DD-PBE0 on HSE06 geometries gives nitrogen at the oxygen position in cubic Y2O3 (charge 0, spin 1/2, about C1 symmetry, nucleus: Y with 5 O at 2.24 to 2.35 Å and 1 N at 2.32 Å, 2.32 Å from the atom with the most spin) (remark: the isotropic part lacks core polarization) an isotropic ⁸⁹Y hyperfine coupling a of 6.64 MHz and an axial ⁸⁹Y hyperfine coupling b (A∥ = a + 2b) of -0.41 MHz.